Sr2HfZrO6 (space group I4/m), (110)-plane biaxial strain: -1% by GGA-PBE → elastic strain energy 3.310 meV/atom, average in-plane stress (tensile positive) -3.687 GPa